1. rhombohedral Sn₂AsTe (R3̄m): r²SCAN+rVV10 V/N 28.3 A^3/atom